First-principles data

monoclinic MgCd2Te3 (Cc), (010) facet
functional: r2SCAN+rVV10
γ_surf: 0.40 J/m^2

orthorhombic Ca2In (Pnma), (010) facet
functional: r2SCAN+rVV10
γ_surf: 0.80 J/m^2

orthorhombic Rb2CrO4 (Pnma), (001) facet, NM calculation
functional: r2SCAN+rVV10
γ_surf: 0.33 J/m^2

Sr3Fe3TaSi2O14 (P321), (11-20) surface
functional: DFT (r2SCAN)
remark: may be polar
γ_surf: 1.15 J/m^2

Zr2CH (P3m1), (0001) surface
functional: DFT (r2SCAN)
γ_surf: 1.28 J/m^2

perovskite LaLuO3, (210) facet
functional: r2SCAN+rVV10
γ_surf: 1.61 J/m^2

cubic KMgBO3 (P213), (100) facet
functional: DFT (r2SCAN)
γ_surf: 0.78 J/m^2

triclinic Ag8Hg4NiGe3O16 (P1), (010) facet
functional: DFT (r2SCAN)
remark: may be polar
γ_surf: 0.51 J/m^2

hexagonal MnBe2 (P63/mmc), (10-13) facet
functional: DFT (r2SCAN)
γ_surf: 2.73 J/m^2

orthorhombic RbCuO2 (Cmcm), (010) facet
functional: DFT (r2SCAN)
γ_surf: 0.32 J/m^2

tetragonal FeCo5Ga2 (I4/mmm), (101) facet
functional: DFT (r2SCAN)
γ_surf: 2.14 J/m^2

orthorhombic Ag3PS4 (Pmn21), (120) facet
functional: DFT (r2SCAN)
γ_surf: 0.21 J/m^2